hexagonal NiGaO₃ (space group P6₃/mmc), under biaxial strain of -0.5% in the (112̄0) plane by HSE → max. atomic spin moment ms 1.016 Bohr magnetons, E(ε) − E(0) -31.63 meV atom⁻¹, average in-plane normal stress (+ tensile, − compressive) 3.903 GPa
hexagonal chromium dinitride (CrN₂) (space group P6̄m2) by WC → atomic volume 7.7 Å^3/atom
CdSiPBi (space group I212121), +2.4% uniaxial strain along [010] by BEEF-vdW → atomic volume 28.1 Å^3/atom
SrAcGaO4 (space group I4mm) by r2SCAN+D3(BJ) → E_f -3.04 eV/atom
tetragonal AcCuOTe (space group P4/nmm), +2% biaxial (001) strain at constant perpendicular cell length by r²SCAN (remark: without LO-TO splitting) → highest-frequency Γ mode without LO–TO splitting 386 cm-1
tetragonal OsGa₂ (space group I4/mmm) by GGA-PBEsol → minimum optical phonon frequency ω_min at the Γ point (imaginary modes negative) 158.0 cm-1
MgHgZn2Se4 (space group R3m) by r2SCAN-L (remark: doubtful: it includes the strain energy of another functional's geometry) → E_f -0.76 eV/atom
tetragonal NaAlVO₄ (space group I4̄) by GGA-PBEsol → transverse sound velocity vt of the polycrystalline aggregate 2.616 km s⁻¹, elastic Debye temperature θD 356.2 K
Zr4Si7Ge (space group Cm) by r2SCAN+SOC → E_f -0.65 eV/atom
cubic NbCo₂Cu (space group Fm3̄m), lattice fixed to that of NbCo₂Al by SevenNet-0 (machine-learned potential) (remark: without LO-TO splitting) → highest-frequency Γ mode without LO–TO splitting 159 cm-1
hexagonal Mg₂CdO₃ (space group P6̄m2), lattice fixed to that of Mg₂ZnO₃ by r²SCAN → average nearest-neighbor distance ⟨dNN⟩ 1.988 angstrom, average distance from the Cd site to its 5 nearest neighbors 2.088 angstrom
tetragonal ordered TiPtPdIn₀.₅Al₀.₅ (space group P4̄m2) by HSE → atomic volume 15.7 Å^3/atom
triclinic AgGaP₂Se₂S₄ (space group P1) by rVV10 → atomic volume 22.5 Å^3/atom
BaMgSn2Te4 (space group P2/m) by HSE → calculated band-gap energy 0.39 eV
trigonal ordered Al₀.₂₅Ga₀.₇₅SF (space group P3m1) by r2SCAN+D3(BJ) → E_f -1.81 eV/atom
monoclinic YAgS₂ (space group C2) by r²SCAN → electron effective mass 0.51 m_0
CsLi2TeBr (space group I4mm), on the lattice of CsLi2TeCl by LDA (VWN) → calculated min. direct gap 2.592 eV
tetragonal Mg₄TiAg (space group P4/mmm), lattice fixed to that of Mg₄ScAg by GGA-PBEsol → average DOS within approximately ±0.2 eV of the Fermi level 0.688 states/eV per atom, unscreened plasma energy averaged over polarisation directions 3.939 eV, bare in-plane plasma frequency ωp,ab 4.497 eV, ωp ∥ c 2.471 eV, directionally averaged resistivity–mean free path product 15.55 10⁻¹⁶ Ω m², ρ0λ within the basal plane 12.08 10⁻¹⁶ Ω m²
δ-Ni₂Al₃ (space group P3̄m1) by HSE → atomic volume 13.5 Å^3/atom
CaZrCo2 (space group P4/mmm), on the lattice of CaZrIr2 by PBEsol+SOC → average DOS within approximately ±0.2 eV of the Fermi level 0.713 states/eV per atom, max. atomic spin moment ms 0.514 Bohr magnetons, maximum absolute site-resolved orbital moment m_orb 0.025 Bohr magnetons
HfCoCuSi2 (space group I-4m2), on the lattice of HfRhCuSi2 by r²SCAN → minimum optical phonon frequency ω_min at the Γ point (imaginary modes negative) 103.3 cm-1
rhombohedral ordered Sn₀.₆Si₀.₂Ge₀.₂ (space group R3m) by GGA-PBEsol → Γ-point frequency of the computational cell's topmost phonon branch 351.7 cm-1, excess enthalpy over a mechanical mixture of R3m Sn₃Ge₂ and R3m Sn₃Si₂ 2.894 meV atom⁻¹
tetragonal magnesium boron nitride (Mg₃BN₃) (space group P4/mmm), -3% biaxial (001) strain at constant perpendicular cell length by LDA → E(ε) − E(0) 20.80 meV atom⁻¹, average in-plane normal stress (+ tensile, − compressive) -11.40 GPa
rhombohedral NiMoO₃ (space group R3̄), under biaxial strain of +2% in the (0001) plane by PBEsol+SOC → average DOS within approximately ±0.2 eV of the Fermi level 0.457 states/eV per atom, max. atomic spin moment ms 1.093 Bohr magnetons, maximum absolute site-resolved orbital moment m_orb 0.110 Bohr magnetons